First-principles data

crystal & system & method & remark & result \\
\hline
amorphous TiSi$_2$O$_6$ network & one Xe atom, at one cell's bottleneck, in a ring of 2 Ti, 4 Si and 6 O atoms, centred 1.86 Å from the nearest atom of the undisturbed glass, closest contact Xe to O 2.79 Å & r2SCAN+rVV10 & not checked against measurements; a learned potential made the glass & barrier to permeation (highest point of the easiest path through the glass, relative to the free gas) 3.21 eV; barrier to diffusion (highest point of the easiest path through the glass, relative to the lowest site) 3.41 eV; zero-point correction to the barrier to permeation 0.02 eV \\
amorphous HfAl$_2$O$_5$ network & one N2 molecule, at one cell's bottleneck, in a ring of 3 Al, 2 Hf and 5 O atoms, centred 1.62 Å from the nearest atom of the undisturbed glass, closest contact N to O 2.20 Å & r2SCAN on r2SCAN+rVV10 geometries & not checked against measurements; a learned potential made the glass; bonds of the glass change; for the intact gas, which may also react with the glass & barrier to permeation (highest point of the easiest path through the glass, relative to the free gas) 4.80 eV; barrier to diffusion (highest point of the easiest path through the glass, relative to the lowest site) 3.60 eV \\
amorphous Y$_2$O$_3$ network & one Ar atom & r2SCAN on r2SCAN+rVV10 geometries & not checked against measurements; a learned potential made the glass; in some cells a lower path may be missing, or the gas only turns or shifts at the saddle, or the barrier is only a lower bound for its path, or one of the path's saddles is unconfirmed, so the barrier may be too low, or what the saddle joins is unconfirmed, or the top is approximate, as no saddle converged & barrier to permeation (highest point of the easiest path through the glass, relative to the free gas, median over 5 cells) 4.15 eV; barrier to diffusion (highest point of the easiest path through the glass, relative to the lowest site, median over 5 cells) 2.82 eV \\
amorphous Y$_2$Si$_2$O$_7$ network & one H2O molecule, at one cell's bottleneck, in a ring of 3 Y, 3 Si and 6 O atoms, centred 1.95 Å from the nearest atom of the undisturbed glass, closest contact H to O 1.47 Å & r2SCAN on r2SCAN+rVV10 geometries & not checked against measurements; a learned potential made the glass; for the intact gas, which may also react with the glass; a lower path may be missing & barrier to permeation (highest point of the easiest path through the glass, relative to the free gas) 1.12 eV; barrier to diffusion (highest point of the easiest path through the glass, relative to the lowest site) 2.31 eV \\
borosilicate glass with an atomic ratio B:Si = 4:15 (modeled as Si$_{30}$B$_8$O$_{72}$) & one H2O molecule, at one cell's bottleneck, in a ring of 6 Si, 2 B and 8 O atoms, centred 2.18 Å from the nearest atom of the undisturbed glass, closest contact H to O 1.62 Å & PBE0-D3(BJ) on r2SCAN+rVV10 geometries & not checked against measurements; the glass is a bond-switching model & barrier to permeation (highest point of the easiest path through the glass, relative to the free gas) 0.45 eV; barrier to diffusion (highest point of the easiest path through the glass, relative to the lowest site) 0.97 eV \\
amorphous Nb$_2$O$_5$ network & one H2O molecule, at one cell's bottleneck, centred 1.93 Å from the nearest atom of the undisturbed glass, closest contact H to O 1.69 Å & rev-vdW-DF2 on r2SCAN+rVV10 geometries & not checked against measurements; a learned potential made the glass; for the intact gas, which may also react with the glass & barrier to permeation (highest point of the easiest path through the glass, relative to the free gas) 0.22 eV; barrier to diffusion (highest point of the easiest path through the glass, relative to the lowest site) 1.33 eV \\
amorphous Al$_2$SiO$_5$ network & one Ne atom, at one cell's bottleneck, in a ring of 2 Al, 3 Si and 5 O atoms, centred 1.62 Å from the nearest atom of the undisturbed glass, closest contact Ne to O 2.20 Å & r2SCAN on r2SCAN+rVV10 geometries & not checked against measurements; a learned potential made the glass & barrier to permeation (highest point of the easiest path through the glass, relative to the free gas) 1.77 eV; barrier to diffusion (highest point of the easiest path through the glass, relative to the lowest site) 1.62 eV \\
amorphous Na$_2$Si$_2$O$_5$ network & one Ar atom & PBE0-D3(BJ) on r2SCAN+rVV10 geometries & not checked against measurements; a learned potential made the glass & barrier to permeation (highest point of the easiest path through the glass, relative to the free gas, median over 5 cells) 1.67 eV; barrier to diffusion (highest point of the easiest path through the glass, relative to the lowest site, median over 5 cells) 1.58 eV \\
amorphous WO3 & one N2 molecule, at one cell's bottleneck, centred 3.34 Å from the nearest atom of the undisturbed glass, closest contact N to O 3.12 Å & r2SCAN+rVV10 & not checked against measurements; a learned potential made the glass; its cells are open ones, with large voids; the gas only turns or shifts at the saddle; the barrier is only a lower bound for its path; a lower path may be missing & barrier to permeation (highest point of the easiest path through the glass, relative to the free gas) -0.15 eV; barrier to diffusion (highest point of the easiest path through the glass, relative to the lowest site) 0.24 eV; zero-point correction to the barrier to permeation 0.01 eV \\
amorphous La$_2$Si$_2$O$_7$ network & one H2 molecule, at one cell's bottleneck, in a ring of 2 La, 4 Si and 6 O atoms, centred 1.79 Å from the nearest atom of the undisturbed glass, closest contact H to O 2.05 Å & rev-vdW-DF2 on r2SCAN+rVV10 geometries & not checked against measurements; a learned potential made the glass; bonds of the glass change & barrier to permeation (highest point of the easiest path through the glass, relative to the free gas) 0.74 eV; barrier to diffusion (highest point of the easiest path through the glass, relative to the lowest site) 0.77 eV \\
amorphous SiOₓ with x = 1.5 (modelled as Si44O66) & one N2 molecule, at one cell's bottleneck, in a ring of 8 Si and 6 O atoms, centred 2.07 Å from the nearest atom of the undisturbed glass, closest contact N to O 2.44 Å & PBE0-D3(BJ) on r2SCAN+rVV10 geometries & not checked against measurements; the glass is a bond-switching model; the top is approximate, as no saddle converged & barrier to permeation (highest point of the easiest path through the glass, relative to the free gas) 1.37 eV; barrier to diffusion (highest point of the easiest path through the glass, relative to the lowest site) 1.65 eV \\
amorphous CaMgSi$_2$O$_6$ network & one triplet O2 molecule, at one cell's bottleneck, in a ring of 2 Ca, 4 Si and 6 O atoms, centred 1.47 Å from the nearest atom of the undisturbed glass, closest contact O to O 2.34 Å & PBE0-D3(BJ) on r2SCAN+rVV10 geometries & not checked against measurements; a learned potential made the glass; bonds of the glass change; the search can miss sites where the gas takes an electron or reacts & barrier to permeation (highest point of the easiest path through the glass, relative to the free gas) 1.87 eV; barrier to diffusion (highest point of the easiest path through the glass, relative to the lowest site) 1.37 eV \\